hybrid DFT (HSE06) predicts that a slab model of the (110) surface of ScSbSe (about 11 Å thick (on the ordered crystal's own axes), with Y for the outermost Sc) has an electronic density of states near the Fermi level (within about 0.2 eV) of 0.284 states/eV per atom.